First-principles data

transition-state theory on rev-vdW-DF2//r2SCAN+rVV10 (no better than guessing on published processes) gives the initial uptake of (cyclopentadienyl)trimethoxohafnium after the inhibitor bis(dimethylamino)dimethylsilane (100 Pa; a layer with a one-molecule gap in each cell wherever it stays) on bare W(110) vs. amorphous Si3N4, NH2 and NH densities 4.3 and 4.3 nm⁻² (precursor at 10 Pa) (remark: this method missed its lab check on sticking probabilities; first steps on ideal surfaces, not a film's selectivity; one patch of a glass that a learned potential made; the slab has a lower form; this approach missed its lab check on selectivity; uptake on W(110) may be too high) a log10 of the uptake rate ratio of W(110) to Si3N4 at 150 °C of 5.4, a log10 of the uptake rate ratio of W(110) to Si3N4 at 250 °C of 6.0 and a log10 of the uptake rate ratio of W(110) to Si3N4 at 350 °C of 6.5.